When the point defect Zn(Al) in Al2SrAs2 [R-3m] (1/14 substitution) is calculated with BEEF-vdW, the calculated energy separation between the highest filled and lowest empty states is 0.000 eV.

When the (110) surface of AlNb2Ta [P4/mmm] (thickness t = 9.5 Å) is calculated with rev-vdW-DF2 (remark: doubtful: it includes the strain energy of another functional's geometry), the surface energy σ is 2.33 J/m^2.

We ran GGA-PBEsol on Cd2Hg2ZnSe5 [Cm] and found that its formation energy per atom is -0.43 eV atom⁻¹.

We ran AM05 on the (101) surface of Co4Fe3 [I4/mmm] (thickness t = 8.3 Å) and found that its magnetic moment is 2.19 μ_B/atom.

We ran HISS on the (100) surface of Nb8Ni [I4/mmm] (9.6 Å film) and found that its D(E) averaged from about 0.2 eV below to about 0.2 eV above E_F is 0.751 states/eV per atom.

When Mn6Nb4SiGe [P-3m1] is calculated with PBEsol+DMFT, the largest screened d-shell local moment in the paramagnetic phase is 1.206 μB, the largest instantaneous d-shell magnetic moment is 2.311 μB and the quasiparticle mass enhancement factor m*/m_b is 2.441.

When the (11-20) surface of Hg4CdSe2Te3 [R3m] (thickness t = 9.0 Å) is calculated with HSE06 (remark: doubtful: the cells may differ in a second way, such as a distortion that only some of them made, so their differences needn't come from the stated change), the ionization potential is 5.61 eV.

We ran HSEsol on the point defect Sn(In) in InZn3Pt4Sr2 [P-4m2] (1/4 substitution) and found that its D(E) averaged from about 0.4 eV below to about 0.4 eV above E_F is 0.294 states/eV per atom.

We ran MACE-MPA-0 (machine-learned potential) on LiAgMn2Zr2S8 [Imm2] (remark: not the ground state) and found that its G_VRH is 15.87 GPa, its Young's modulus (Voigt–Reuss–Hill average) is 43.72 GPa, its Γ-point frequency of the computational cell's topmost phonon branch is 344.2 cm^-1, its ΔE_mix vs. Imma LiMnZrS4 and Imma AgMnZrS4 is -2.384 meV atom⁻¹, its polycrystalline Poisson's ratio ν (Hill average) is 0.377 and its longitudinal wave speed c_L in a polycrystal is 4.627 km/s.

We ran HSE06 on the (110) surface of Ag9Cu [P4/m] (9.0 Å film) and found that its vacuum work function is 4.11 eV.

We ran r2SCAN+SOC on the point defect V(Sr)⁰ (next to 4 Ga and 3 Zn) in GaZn3Sr4 [Pmm2] (calculated in a cell of 32 atoms) and found that its D(E) averaged from about 0.4 eV below to about 0.4 eV above E_F is 0.751 states/eV per atom.

When Al2Ga3InN6 [C2] is calculated with GGA-PBEsol, the bulk modulus is 182 GPa.